Calculated properties

* AlN, Na_Al, charge +2, spin 1, about C3v symmetry, nucleus: Al with 4 N at 1.89 Å, 6.08 Å from the atom with the most spin: DD-PBE0 on HSE06 geometries (remark: the ground state is unsure; may be spin-contaminated) ²⁷Al CQ 0.59 MHz, Voronoi spin population of the atom 0.004 electrons
* bilayer of BiTeCl (Te-Bi-Cl from the bottom) on BiTeCl (Cl-Bi-Te from the bottom) sliding from AcB CbA to AcB AcB stacking, sites labeled bottom to top, uppercase for anions and lowercase for cations: optB86b-vdW (remark: not checked against measurements) lattice parameter fixed to that of the isolated monolayer 4.236 Å
* the gas-phase dissociative ionization e⁻ + Si(OMe)2(OEt) → Si(OMe)(OEt) + OCH3⁺ (rearranged) + 2 e⁻: CCSD(T)//ωB97X-D3(BJ) (remark: not checked against measurements) thermochemical threshold at 0 K 9.99 eV
* elementary step Ni(CH2CHCH2)2* ⟶ Ni(CH2CHCH2)* + CH2CHCH2* on NiSi2(111) (Si termination) precovered with 5.2 CH2CHCH2/nm², slab cell with a surface area of 1.15 nm²: optB88-vdW//rev-vdW-DF2 (remark: the same calculation in rev-vdW-DF2 missed its lab check on clean surfaces' barriers; the layer has a lower arrangement that the search missed; the layer rearranges into a higher form than its reference, and a lower one may exist; the search may have missed a lower arrangement of the layer; it binds differently on the clean surface) ΔEa,app (covered − clean), with gas-phase reference states 2.76 eV
* amorphous In-Ga oxide (In:Ga = 1:5), O atom (bonded to 1 In and 2 Ga; to 1 In and 3 Ga without the defect; 3.29 Å from the defect) at an O vacancy (charge 0; the missing O was bonded to 3 Ga; nearest metals Ga at 1.9 Å, Ga at 2.2 Å, Ga at 2.4 Å, Ga at 2.6 Å and Ga at 3.9 Å): r2SCAN (remark: not checked against measurements; a learned potential made the glass; with the core hole its sign may differ) initial-state oxygen 1s core-electron binding energy minus its mean value in the film without defects -0.30 eV, change in the atom's initial-state O 1s binding energy on introducing the defect -0.42 eV
* bare Rh(111), Ti atom (bonded to 4 Br, and to 4 Rh of the surface) of intact adsorbed TiBr4, coverage 1.01 per nm²: PBEsol ΔSCF on r²SCAN+rVV10 geometries (remark: its lab check passed, but had no case like this; partly dissociated, with a bond stretched by over 18%; its calibration, in a metal, may not carry over; less sure for a transition metal in a compound) Ti 2p3/2 binding energy (referenced to the Fermi level, calibrated to one measured line) 454.61 eV
* wurtzite ZnO (P63mc), C on O's site, net spin 3 μB at charge +1 and 2 μB at charge 0: HSE06 + one-dimensional multiphonon theory (remark: one charge is never the lowest (negative U); such values missed their lab check badly, and real capture can be far faster) hole capture cross-section σp at room temperature via direct multiphonon emission, defect charge q = 0 before capture 6.5e-16 cm², hole capture cross-section σp at 150 K via direct multiphonon emission, defect charge q = 0 before capture 3.7e-16 cm², hole capture cross-section σp at 450 K via direct multiphonon emission, defect charge q = 0 before capture 1.1e-15 cm², direct multiphonon rate coefficient for hole capture at room temperature into the defect with initial charge q = 0 5.8e-09 cm³/s, activation energy of the hole capture cross section near 300 K for charge state 0 0.03 eV
* H-terminated 4H-SiC(0001) (one H per top Si) with 3.1 H per nm² replaced by I, removal of one surface atom as SiI(g), 0.98 nm² slab cell: r²SCAN+rVV10 (remark: not checked against measurements; an upper bound; on the hexagonally stacked one of this polytype's two terraces) minimum removal energy over the sites sampled, any ligands coming from the surface 9.34 eV
* short-circuited V(110)/HfO2(001)/V(110) capacitor with a polar Pca2_1 film, 8 cation layers thick, bcc V strained to match the film, single domain with abrupt interfaces, polarization relative to cubic fluorite: LDA on r²SCAN+rVV10 geometries (remark: not checked against measurements) Ez in the film (+z along the out-of-plane polarization) -1.1 MV/cm
* amorphous oxide of In and Zn in the atomic ratio 5:1, In atom (bonded to 6 O at 2.16 to 2.32 Å), pristine, quenched model 7: HSE06 on r²SCAN geometries (remark: such values missed their lab check, which had only other elements; a learned potential made the glass) C_Q (e²qQ/h) of ¹¹⁵In -142 MHz
* AcBbA BcCaB → AcBbA CaAbC slide of an α-In2Se3-type In2S3 bilayer, upper layer fourfold side down, lower fourfold side up, in-plane lattice strained -2% along both axes, site letters run upward, cations lowercase and anions uppercase: HSE06-D3(BJ) on r²SCAN+rVV10 geometries (remark: not checked against measurements; a layer's own planes slip at some shifts, so it may keep its form only by symmetry) change in the potential step ΔV = V(vacuum above) − V(vacuum below) -20.5 mV, 2D switchable OOP polarization (half the absolute change in dipole moment per area) 0.091 pC/m
* the reaction CH3CH* → CH2CH* + H* on Al/Cu-terminated η2-CuAl(001) (axes b < c < a): rev-vdW-DF2 (remark: not checked against measurements) reaction energy relative to isolated adsorbed species, without coadsorbate interactions 0.43 eV
* aqueous V-O scission with the HF/H3O⁺ pair as the etchant (VO(OH)2-OVO(OH)2 cluster for V2O5), 3 additional explicit water molecules, 1 M preassociated etchant, incoming ligand binds to the metal first: PBE0-D3(BJ)/SMD//B3LYP-D4 (remark: this method missed its lab check; the metal has fewer neighbors than in many solids, so may react far more easily than its film; the metal may hold too few waters; ωB97M-V's barriers on metals are below measured ones; forms with a further bridge, which can be much lower, were left out) ΔG‡(25 °C, largest rise from reactants or any earlier minimum) 55.7 kJ/mol, log10 of the pseudo-first-order Eyring rate constant per bond in s⁻¹ at 25 °C and 1 mol/L preassociated etchant 3.0
* monoclinic ZrO2 (P2_1/c), Si_Zr-Al_Zr complex, charge -1, C1 symmetry, local vibrational mode: the 3rd highest of 3: HSE06 at r²SCAN's lattice (remark: its lab check passed, but had no case like this; may lie within the host's longitudinal optical band) ω_harm (72-site cell, 1 k-point) 869 1/cm
* wurtzite-structure CdS (P6₃mc) with an Ga concentration of 1.2×10²¹ cm⁻³, i.e. 6.25% of the Cd replaced, ordered array of neutral impurities with 3m local symmetry, at the pure host's r2SCAN+rVV10 lattice parameters: r2SCAN (remark: not checked against measurements) average Ga nearest-neighbor distance 2.370 Å, shortest distance from Ga to an atom in its first coordination shell 2.365 Å, length of the longest bond between gallium and its nearest neighbours 2.372 Å, magnitude of the Ga off-centring from the lattice site 0.01 Å, average distance from the original host atom to its nearest neighbors before substitution 2.534 Å
* bare GaAs(110), etch step *AsH2 + *AsH → *As + AsH3(g) (AsH3 forming from AsH2 and a neighbouring AsH; once the site has reacted with 3 HCl), 1.35 nm² cell: rev-vdW-DF2//r²SCAN+rVV10 (remark: not checked against measurements; a better way to the gas may need less; the initial surface may have a lower form) effective activation energy Ea,eff (largest rise from any state to any subsequent state, desorption included) 1.52 eV
* In-Ga-Zn oxide (amorphous, 3:1:1 metal atomic ratio), O atom (neighbours Ga at 1.93 Å (which has 5 O), Zn at 2.08 Å (5 O), In at 2.18 Å (6 O), In at 2.34 Å (6 O)), undefected host, quenched structure no. 7, broadening width 1 eV, energies corrected to reproduce the experimental peak in ZnO: LAK with a full core hole on r²SCAN geometries (remark: not checked against measurements; a learned potential made the glass) absolute height of the 1st of 5 peaks in the oxygen K-edge absorption spectrum 0.96 Mb, O K-edge absorption cross section at the 2nd of 5 peaks 0.70 Mb, O K-edge XANES peak cross-section (peak 3 of 5) 0.71 Mb, cross section at the 4th of 5 maxima in the O K-edge XANES 0.62 Mb, cross section at the 5th of 5 maxima in the O K-edge XANES 0.38 Mb
* an extra Ag atom in amorphous TiB2, relaxed from the largest voids, mean over sites: RPBE on r²SCAN geometries (remark: not checked against measurements; a learned potential made the glass; the glass settled further at some sites) solution energy referenced to bulk Ag 1.32 eV
* the gas-phase protolysis RuCp2 + CH3CH2OH → Ru(CH3CH2O)Cp + CpH: ωB97M-V//ωB97X-D3(BJ) Eckart transmission coefficient for the highest-energy transition state at 100 °C 1, Eckart transmission coefficient for the highest-energy transition state at 200 °C 1, Eckart transmission coefficient for the highest-energy transition state at 300 °C 1, Eckart transmission coefficient for the highest-energy transition state at 400 °C 1
* InP, V_In-Se_P complex, charge -1, spin 1/2, about Cs symmetry, nucleus: In with 4 P at 2.55 to 2.57 Å, 2.55 Å from the atom with the most spin: PBEsol on HSE06 geometries Voronoi spin population of the atom 0.004 electrons
* In-Ga-Zn oxide (amorphous, 2:1:3 metal atomic ratio), O atom (bonded to 1 In, 1 Ga and 3 Zn at 1.88 to 2.38 Å), pristine, quenched model 7: HSE06 on r²SCAN geometries (remark: such values missed their lab check; a learned potential made the glass) ¹⁷O quadrupole coupling C_Q (eQV_zz/h) -1.16 MHz
* a Ga dangling bond (backed by two Sb and one O) near the interface of Al2O3 on Ga-terminated GaSb(001), 0.2 Å into the GaSb from interface 1, the upper cation-terminated (001) face of GaSb against Al2O3, total charge 0, reaction: Ga• + H2O → Ga-OH + H: HISS + transition-state theory with a kT/h prefactor (remark: one path at one site in one model; the released atom ends up bonded, not free; more than one step, with one saddle converged; the reactants have a lower arrangement; not checked against measurements) log10 kf (kf in s⁻¹, ZPE-corrected) at 125 °C 8.2, log10 kf (kf in s⁻¹, ZPE-corrected) at 400 °C 10.4
* In-Ga-Zn oxide (amorphous, 1:2:1 metal atomic ratio), In atom (bonded to 4 O and 1 H; to 5 O without the defect; 1.80 Å from the defect) at an O vacancy holding two H (charge 0; as two H on metals; the missing O was bonded to 1 In, 1 Ga and 1 Zn; nearest metals Zn at 1.8 Å, Ga at 2.1 Å, In at 2.6 Å, Ga at 3.1 Å and Ga at 3.2 Å): HSE06 on r²SCAN geometries (remark: such values missed their lab check, which had only other elements; a learned potential made the glass) C_Q (e²qQ/h) of ¹¹⁵In -246 MHz
* BP (F-43m), under (111)[-1-12] shear, all other stress components relaxed: r2SCAN elastic strain energy per atom at a shear strain of 1.4% 1.1 meV per atom, elastic strain energy per atom at a shear strain of 3.5% 7.2 meV per atom, elastic strain energy per atom at a shear strain of 7% 29.5 meV per atom, elastic strain energy per atom at a shear strain of 10.5% 67.4 meV per atom, elastic strain energy per atom at a shear strain of 14% 121.4 meV per atom, elastic strain energy per atom at a shear strain of 17.5% 191.2 meV per atom